Relaxed structures from a DFT study of In on Sb's site in BiSbTe3 (P2/m)

They can include metastable forms and reference structures, such as a clean host or a free molecule. Learned potentials proposed many of the starting structures, and made any amorphous part.

A periodic cell (Bi10InSb9Te30, charge -2), relaxed in r2SCAN+rVV10:
50
Lattice="-7.5259 8.6777 0.0044 5.0161 4.3389 10.3884 2.5098 8.6777 -10.3928" pbc="T T T"
Sb 1.25 10.883 -8.361
Bi -2.513 13.035 -8.344
Te 0.098 8.659 -6.688
Te 0.075 12.972 -6.681
Te 3.716 10.855 -6.603
Te -3.768 15.156 -6.633
Te -1.213 6.533 -3.757
Te 2.481 8.556 -3.776
Te -1.315 10.823 -3.813
Te 2.464 13.137 -3.754
Te -1.176 15.153 -3.771
Te -5.105 13.012 -3.674
Sb 1.3 6.52 -2.05
Bi -2.47 12.943 -2.055
Bi 4.97 13.004 -2.057
Bi -2.522 17.308 -2.077
Bi -2.47 8.701 -2.038
Sb -6.305 10.829 -1.971
In 1.244 10.826 -2.027
Sb 1.277 15.155 -2.039
Te -0.003 4.332 0.023
Te -3.773 6.5 0.027
Te 3.75 6.501 -0.01
Te -7.52 8.685 0.004
Te 3.788 10.848 0.009
Te -3.757 10.854 0.018
Te -0.003 13.034 0.043
Te 3.781 15.17 -0.018
Te -0.018 17.347 0.016
Te -0.009 8.665 0.052
Sb -1.205 6.592 1.932
Sb 6.222 10.825 1.928
Sb -1.191 15.152 1.926
Bi 2.512 4.362 2.044
Bi -5.056 8.67 2.047
Bi 2.542 8.69 2.027
Sb -1.22 10.861 1.972
Bi 2.517 13.026 2.029
Te 1.239 6.549 3.748
Te -2.406 8.678 3.679
Te 5.119 8.71 3.695
Te -2.411 13.009 3.689
Te 1.217 10.857 3.757
Te 1.174 15.164 3.753
Te 3.829 6.527 6.631
Te -3.741 10.826 6.617
Te -0.085 8.718 6.719
Te -0.123 13.003 6.735
Bi 2.54 8.681 8.374
Sb -1.3 10.843 8.433

A periodic cell (Bi10InSb9Te30), relaxed in r2SCAN+rVV10:
50
Lattice="-7.5259 8.6777 0.0044 5.0161 4.3389 10.3884 2.5098 8.6777 -10.3928" pbc="T T T"
Sb 1.276 10.873 -8.437
Bi -2.536 13.022 -8.384
Te 0.096 13.021 -6.759
Te 0.103 8.666 -6.731
Te 3.724 10.851 -6.651
Te -3.793 15.199 -6.638
Te -1.202 6.529 -3.778
Te -1.22 15.183 -3.783
Te 2.414 8.704 -3.681
Te -1.232 10.853 -3.732
Te -5.096 13.034 -3.72
Te 2.4 12.99 -3.651
Bi 5.028 12.999 -2.054
Sb 1.265 6.524 -2.035
Bi -2.516 8.678 -2.044
In 1.203 10.831 -2.013
Sb -6.281 10.853 -2.017
Bi -2.506 13.007 -2.042
Sb 1.25 15.164 -2.043
Bi -2.508 17.332 -2.041
Te 0.002 4.35 -0.023
Te -3.753 6.506 -0.006
Te 3.762 6.513 0.002
Te 0.034 8.729 -0.042
Te -3.758 10.85 -0.014
Te 3.744 10.833 -0.017
Te 0.035 12.959 -0.036
Te 3.764 15.19 -0.026
Te 0.004 17.343 -0.016
Bi 2.502 4.354 2.026
Sb -1.238 6.523 1.975
Bi -5.016 8.689 2.032
Sb -1.221 10.854 1.978
Sb 6.294 10.867 1.953
Bi 2.509 13.028 2.02
Sb -1.236 15.195 1.996
Bi 2.51 8.683 2.057
Te -2.406 8.654 3.679
Te 5.127 8.661 3.674
Te -2.411 13.004 3.676
Te 1.22 15.185 3.745
Te 1.208 6.483 3.763
Te 1.223 10.856 3.762
Te 3.793 6.5 6.607
Te -3.722 10.834 6.62
Te -0.081 8.676 6.672
Te -0.1 13.037 6.685
Bi 2.525 8.674 8.332
Sb -1.272 10.829 8.377
Te -2.499 13.008 10.37

A periodic cell (Bi10InSb9Te30, charge -1, atomic moments summing to 0.6 μB), relaxed in r2SCAN+rVV10:
50
Lattice="-7.5259 8.6777 0.0044 5.0161 4.3389 10.3884 2.5098 8.6777 -10.3928" pbc="T T T"
Sb 1.259 10.878 -8.376
Bi -2.524 13.028 -8.35
Te 0.101 8.651 -6.702
Te 0.08 12.996 -6.711
Te 3.724 10.854 -6.619
Te -3.786 15.179 -6.622
Te -1.212 6.525 -3.765
Te -1.288 10.837 -3.78
Te -1.204 15.166 -3.774
Te 2.452 8.616 -3.743
Te -5.099 13.029 -3.688
Te 2.444 13.083 -3.713
In 1.239 10.826 -2.076
Bi -2.51 17.32 -2.055
Sb 1.28 6.516 -2.034
Bi -2.489 8.684 -2.032
Sb -6.295 10.841 -1.981
Bi -2.488 12.975 -2.038
Bi 5.005 13.003 -2.049
Sb 1.264 15.164 -2.033
Te 0 4.343 0.006
Te -3.767 6.505 0.019
Te 3.755 6.504 -0.001
Te 0.005 8.688 0.018
Te 3.77 10.838 0.002
Te -3.76 10.852 0.009
Te 0.014 13.005 0.019
Te 3.772 15.18 -0.012
Te -0.009 17.342 0.002
Bi 2.511 4.36 2.045
Sb -1.218 6.562 1.955
Bi 2.53 8.686 2.049
Sb 6.252 10.834 1.953
Sb -1.216 10.853 1.975
Bi 2.515 13.023 2.03
Sb -1.209 15.16 1.959
Bi -5.037 8.678 2.052
Te -2.405 8.664 3.681
Te 5.125 8.681 3.69
Te -2.406 13 3.682
Te 1.222 6.515 3.764
Te 1.226 10.852 3.763
Te 1.205 15.17 3.755
Te 3.803 6.518 6.628
Te -3.733 10.832 6.626
Te -0.083 8.696 6.708
Te -0.111 13.026 6.725
Bi 2.53 8.679 8.364
Sb -1.286 10.842 8.412
Te -2.504 13.017 10.381

A periodic cell (Bi20InSb19Te60), relaxed in r2SCAN+rVV10:
100
Lattice="10.0357 4.3389 -10.3972 -2.5098 13.0166 10.3928 12.5419 4.3389 10.384" pbc="T T T"
Te 7.598 4.337 -6.713
Te 11.222 6.511 -6.643
Te 13.869 6.501 -3.773
Te 6.343 6.503 -3.711
Te 9.958 4.362 -3.63
Te 9.957 8.647 -3.634
Bi 5.02 4.344 -2.04
In 8.747 6.508 -1.979
Sb 16.294 6.5 -2.008
Bi 12.557 8.674 -2.041
Sb 8.779 10.841 -2.016
Te 3.766 2.169 -0.002
Te 7.555 4.389 -0.042
Te 3.763 6.509 -0.003
Te 11.24 6.507 -0.034
Te 7.554 8.625 -0.04
Te 15.052 8.675 -0.01
Te 11.294 10.85 -0.011
Te 7.526 13.012 -0.009
Bi 2.496 4.339 2.028
Bi 10.026 4.343 2.023
Sb 6.293 6.514 1.979
Sb 13.809 6.514 1.986
Bi 2.494 8.674 2.031
Bi 10.025 8.675 2.017
Bi 17.552 8.677 2.016
Sb 21.335 10.847 1.981
Sb 6.281 10.863 1.996
Sb 13.814 10.853 1.98
Bi 10.027 13.017 2.014
Bi 17.553 13.012 2.021
Sb 6.291 15.186 1.978
Sb 13.818 15.195 1.969
Bi 10.02 17.358 2.017
Te 5.095 4.343 3.677
Te 16.232 6.514 3.746
Te 5.095 8.685 3.678
Te 12.612 8.685 3.679
Te 16.238 10.85 3.744
Te 8.719 10.852 3.746
Te 5.086 13.012 3.685
Te 12.619 13.029 3.677
Te 20.14 13.017 3.682
Te 8.716 15.191 3.744
Te 16.236 15.19 3.746
Te 12.619 17.367 3.681
Te 1.181 6.506 3.762
Te 8.711 6.515 3.757
Te 3.83 6.495 6.63
Te 11.359 6.5 6.624
Te 3.834 10.843 6.623
Te 11.356 10.841 6.624
Te 3.833 15.188 6.622
Te 11.36 15.18 6.626
Te 18.884 15.174 6.608
Te 7.452 4.33 6.689
Te -0.066 8.671 6.685
Te 7.455 8.676 6.694
Te 14.977 8.675 6.694
Te 7.46 13.014 6.687
Te 14.978 13.011 6.69
Te 14.98 17.348 6.685
Bi 17.563 13.013 8.341
Bi 17.575 17.349 8.343
Bi 10.042 4.335 8.351
Sb 6.26 6.503 8.393
Sb 13.786 6.503 8.388
Bi 2.52 8.678 8.355
Bi 10.044 8.677 8.353
Sb -1.265 10.837 8.396
Sb 13.779 10.844 8.393
Sb 6.259 10.851 8.391
Bi 2.525 13.021 8.354
Bi 10.044 13.014 8.355
Sb 6.268 15.192 8.375
Sb 13.785 15.181 8.39
Bi 10.044 17.353 8.352
Te 8.782 6.508 10.384
Te 5.019 8.678 10.383
Te 12.542 8.676 10.383
Te 1.258 10.849 10.381
Te 8.78 10.846 10.386
Te 5.019 13.021 10.388
Te 12.541 13.017 10.385
Te 8.784 15.186 10.387
Te 16.305 15.184 10.385
Te 12.537 17.353 10.384
Te 16.303 19.519 10.375
Sb 11.298 10.846 12.382
Bi 7.512 13.016 12.415
Sb 3.768 15.179 12.385
Sb 11.299 15.187 12.379
Bi 15.032 17.35 12.404
Te 10.102 13.02 14.078
Te 6.2 15.194 14.144
Te 13.73 15.192 14.147
Te 10.104 17.361 14.075
Te 8.849 15.178 17.012
Te 12.471 17.348 17.079
Te 10.032 17.351 20.771

A periodic cell (Bi10InSb9Te30), relaxed in HSE06:
50
Lattice="-7.5259 8.6777 0.0044 5.0161 4.3389 10.3884 2.5098 8.6777 -10.3928" pbc="T T T"
Sb 1.283 10.879 -8.448
Bi -2.538 13.031 -8.401
Te 0.097 8.675 -6.767
Te 0.102 13.026 -6.785
Te 3.718 10.855 -6.691
Te -3.811 15.203 -6.682
Te -1.193 6.518 -3.743
Te -1.221 10.849 -3.687
Te -5.097 13.029 -3.675
Te -1.206 15.178 -3.744
Te 2.423 8.7 -3.628
Te 2.408 12.984 -3.604
Sb 1.256 6.518 -2.026
Bi -2.511 8.673 -2.033
Sb -6.283 10.842 -2.008
In 1.203 10.826 -1.997
Bi -2.502 13.002 -2.03
Bi 5.038 13 -2.037
Sb 1.248 15.157 -2.034
Bi -2.499 17.328 -2.028
Te 0.003 4.343 -0.02
Te -3.754 6.504 -0.008
Te 3.761 6.514 0
Te 0.04 8.744 -0.049
Te -3.759 10.85 -0.016
Te 3.731 10.836 -0.024
Te 0.041 12.946 -0.05
Te 3.765 15.188 -0.023
Te 0.003 17.348 -0.015
Sb 6.297 10.877 1.948
Bi 2.495 4.358 2.01
Sb -1.239 6.524 1.971
Bi -5.023 8.691 2.014
Bi 2.504 8.687 2.036
Sb -1.22 10.862 1.966
Bi 2.505 13.031 2.007
Sb -1.235 15.205 1.992
Te -2.413 8.658 3.637
Te 5.122 8.66 3.632
Te -2.414 13.012 3.638
Te 1.2 6.497 3.717
Te 1.209 10.859 3.718
Te 1.211 15.19 3.702
Te 3.807 6.496 6.646
Te -0.082 8.671 6.711
Te -3.713 10.832 6.66
Te -0.096 13.026 6.723
Bi 2.532 8.668 8.349
Sb -1.278 10.82 8.389
Te -2.5 13.007 10.373

A periodic cell (Bi10InSb9Te30, charge -2), relaxed in HSE06:
50
Lattice="-7.5259 8.6777 0.0044 5.0161 4.3389 10.3884 2.5098 8.6777 -10.3928" pbc="T T T"
Sb 1.239 10.892 -8.358
Bi -2.51 13.049 -8.348
Te 0.099 8.656 -6.71
Te 0.068 12.949 -6.697
Te 3.704 10.856 -6.645
Te -3.763 15.164 -6.65
Te 2.51 8.497 -3.784
Te -1.372 10.823 -3.812
Te 2.496 13.19 -3.758
Te -1.202 6.529 -3.73
Te -5.111 13.011 -3.654
Te -1.165 15.143 -3.739
Sb 1.311 6.504 -2.063
Sb 1.291 15.162 -2.052
Bi -2.517 17.293 -2.074
Bi -2.472 8.701 -2.036
Sb -6.305 10.821 -1.957
In 1.25 10.823 -2.025
Bi -2.484 12.93 -2.047
Bi 4.972 13.017 -2.044
Te -0.009 4.33 0.025
Te -3.774 6.498 0.03
Te 3.742 6.506 -0.008
Te -7.512 8.681 -0.004
Te 3.819 10.848 0.026
Te -3.756 10.855 0.018
Te 3.788 15.172 -0.014
Te -0.02 17.35 0.03
Te -0.031 8.648 0.069
Te -0.015 13.057 0.06
Sb -1.206 6.606 1.926
Sb 6.219 10.82 1.928
Sb -1.19 15.15 1.915
Bi 2.514 4.365 2.03
Bi -5.064 8.666 2.04
Bi 2.549 8.687 2.026
Sb -1.229 10.865 1.976
Bi 2.526 13.036 2.032
Te 1.229 6.549 3.716
Te -2.399 8.68 3.651
Te 5.111 8.725 3.672
Te 1.208 10.86 3.719
Te -2.413 13.006 3.66
Te 1.163 15.169 3.717
Te 3.839 6.529 6.671
Te -0.085 8.715 6.748
Te -3.731 10.825 6.661
Te -0.131 13.003 6.768
Bi 2.542 8.682 8.391
Sb -1.298 10.844 8.437

A periodic cell (Bi10InSb9Te30, charge -1, net moment 1 μB), relaxed in HSE06:
50
Lattice="-7.5259 8.6777 0.0044 5.0161 4.3389 10.3884 2.5098 8.6777 -10.3928" pbc="T T T"
Sb 1.262 10.887 -8.389
Bi -2.524 13.038 -8.365
Te 0.097 8.662 -6.737
Te 3.713 10.857 -6.658
Te 0.082 12.992 -6.742
Te -3.793 15.181 -6.666
Te -1.2 6.52 -3.723
Te 2.464 8.603 -3.696
Te -1.283 10.834 -3.733
Te -5.1 13.02 -3.651
Te 2.449 13.082 -3.67
Te -1.19 15.161 -3.731
In 1.24 10.821 -2.061
Sb 1.279 6.507 -2.029
Bi -2.484 8.683 -2.021
Sb -6.297 10.829 -1.969
Bi -2.487 12.969 -2.028
Bi 5.011 13.006 -2.033
Sb 1.263 15.159 -2.028
Bi -2.501 17.315 -2.042
Te -0.002 4.338 0.008
Te -3.766 6.502 0.017
Te 3.754 6.507 0
Te 0 8.689 0.02
Te 3.769 10.842 0.001
Te -3.758 10.851 0.007
Te 0.01 13.003 0.017
Te 3.773 15.18 -0.011
Te -0.008 17.346 0.009
Sb -1.216 6.573 1.942
Sb 6.251 10.842 1.944
Sb -1.205 15.163 1.947
Bi 2.504 4.362 2.028
Bi -5.045 8.678 2.035
Bi 2.525 8.691 2.033
Sb -1.218 10.861 1.967
Bi 2.511 13.027 2.018
Te -2.409 8.669 3.644
Te 5.119 8.687 3.647
Te -2.412 13.007 3.65
Te 1.214 6.524 3.716
Te 1.208 10.857 3.723
Te 1.188 15.177 3.712
Te 3.818 6.511 6.67
Te -0.083 8.689 6.742
Te -3.722 10.832 6.669
Te -0.107 13.016 6.757
Bi 2.536 8.674 8.376
Sb -1.288 10.836 8.423
Te -2.5 13.015 10.382

A periodic cell (Bi10InSb9Te30), relaxed in DD-RSH-CAM:
50
Lattice="-7.5259 8.6777 0.0044 5.0161 4.3389 10.3884 2.5098 8.6777 -10.3928" pbc="T T T"
Sb 1.283 10.876 -8.443
Bi -2.537 13.029 -8.389
Te 0.1 13.023 -6.759
Te 0.101 8.672 -6.739
Te 3.721 10.855 -6.657
Te -3.804 15.201 -6.647
Te -1.197 6.521 -3.776
Te -1.212 15.18 -3.777
Te 2.421 8.697 -3.665
Te -1.229 10.849 -3.725
Te -5.098 13.031 -3.705
Te 2.407 12.993 -3.64
Sb 1.256 6.521 -2.03
Bi -2.512 8.673 -2.042
Sb -6.285 10.846 -2.012
In 1.204 10.83 -2.005
Bi -2.502 13.004 -2.04
Bi 5.035 12.999 -2.049
Sb 1.246 15.159 -2.038
Bi -2.501 17.33 -2.038
Te 0.003 4.345 -0.022
Te -3.753 6.503 -0.007
Te 3.762 6.513 0
Te 0.036 8.737 -0.045
Te 3.739 10.835 -0.019
Te -3.759 10.85 -0.016
Te 0.036 12.955 -0.043
Te 3.764 15.189 -0.024
Te 0.004 17.345 -0.016
Bi 2.496 4.357 2.02
Sb -1.236 6.52 1.975
Bi -5.021 8.69 2.025
Bi 2.505 8.686 2.049
Sb -1.219 10.858 1.97
Sb 6.3 10.873 1.952
Bi 2.505 13.03 2.018
Sb -1.233 15.204 1.997
Te -2.41 8.655 3.666
Te 5.123 8.66 3.663
Te -2.412 13.01 3.666
Te 1.215 15.191 3.738
Te 1.204 6.492 3.753
Te 1.213 10.858 3.753
Te 3.802 6.497 6.612
Te -3.717 10.832 6.625
Te -0.083 8.673 6.683
Te -0.098 13.03 6.696
Bi 2.53 8.669 8.337
Sb -1.278 10.823 8.384
Te -2.498 13.007 10.372

A periodic cell (Bi10InSb9Te30, charge -2), relaxed in DD-RSH-CAM:
50
Lattice="-7.5259 8.6777 0.0044 5.0161 4.3389 10.3884 2.5098 8.6777 -10.3928" pbc="T T T"
Sb 1.25 10.887 -8.355
Bi -2.514 13.048 -8.34
Te 0.103 8.651 -6.697
Te 0.062 12.957 -6.68
Te 3.719 10.856 -6.619
Te -3.771 15.168 -6.618
Te -1.211 6.525 -3.758
Te 2.496 8.522 -3.798
Te -1.35 10.824 -3.823
Te 2.49 13.171 -3.767
Te -1.186 15.145 -3.767
Te -5.103 13.022 -3.671
Sb 1.297 6.513 -2.055
Bi -2.476 12.943 -2.054
Bi 4.977 13.006 -2.059
Bi -2.517 17.302 -2.078
Bi -2.469 8.693 -2.042
Sb -6.309 10.831 -1.972
In 1.247 10.825 -2.036
Sb 1.273 15.157 -2.048
Te -0.007 4.334 0.022
Te -3.773 6.497 0.026
Te 3.746 6.503 -0.009
Te -7.521 8.682 -0.003
Te -3.756 10.858 0.017
Te 3.801 10.852 0.014
Te 3.787 15.17 -0.019
Te -0.017 17.347 0.023
Te -0.02 8.663 0.06
Te -0.007 13.044 0.052
Sb -1.205 6.588 1.935
Sb 6.23 10.821 1.934
Sb -1.193 15.155 1.932
Bi 2.509 4.37 2.044
Bi -5.06 8.666 2.049
Bi 2.545 8.684 2.034
Sb -1.221 10.864 1.979
Bi 2.523 13.032 2.037
Te -2.4 8.672 3.665
Te 5.12 8.717 3.694
Te 1.22 10.854 3.744
Te -2.415 13.002 3.672
Te 1.184 15.171 3.745
Te 1.228 6.543 3.752
Te 3.819 6.531 6.646
Te -3.743 10.823 6.633
Te -0.08 8.712 6.735
Te -0.118 13.011 6.752
Bi 2.542 8.683 8.375
Sb -1.298 10.843 8.428

A periodic cell (Bi10InSb9Te30, charge -1, net moment 1 μB), relaxed in DD-RSH-CAM:
50
Lattice="-7.5259 8.6777 0.0044 5.0161 4.3389 10.3884 2.5098 8.6777 -10.3928" pbc="T T T"
Sb 1.261 10.882 -8.382
Bi -2.523 13.031 -8.347
Te 0.112 8.657 -6.713
Te 0.092 12.998 -6.721
Te 3.713 10.855 -6.628
Te -3.804 15.184 -6.63
Te -1.199 6.525 -3.757
Te -1.273 10.835 -3.77
Te -1.19 15.166 -3.766
Te 2.444 8.612 -3.733
Te -5.109 13.026 -3.676
Te 2.435 13.079 -3.706
In 1.24 10.822 -2.07
Bi 5.005 13.002 -2.051
Bi -2.51 17.319 -2.056
Sb 1.279 6.513 -2.029
Bi -2.489 8.682 -2.034
Sb -6.294 10.837 -1.975
Bi -2.488 12.974 -2.04
Sb 1.263 15.157 -2.029
Te 0 4.343 0.007
Te -3.768 6.506 0.02
Te 3.755 6.504 -0.001
Te 0.006 8.687 0.019
Te 3.769 10.84 0.002
Te -3.76 10.851 0.008
Te 0.014 13.005 0.018
Te 3.772 15.179 -0.013
Te -0.009 17.341 0.002
Sb 6.251 10.838 1.947
Bi 2.511 4.361 2.046
Sb -1.217 6.568 1.951
Sb -1.217 10.857 1.97
Bi 2.514 13.025 2.032
Sb -1.207 15.163 1.954
Bi -5.037 8.679 2.054
Bi 2.529 8.688 2.051
Te -2.396 8.668 3.673
Te 5.135 8.684 3.678
Te -2.398 13.005 3.672
Te 1.191 15.171 3.747
Te 1.208 6.515 3.757
Te 1.21 10.854 3.753
Te 3.821 6.514 6.636
Te -3.722 10.831 6.635
Te -0.095 8.693 6.718
Te -0.122 13.02 6.736
Bi 2.53 8.677 8.361
Sb -1.288 10.838 8.418
Te -2.504 13.017 10.381
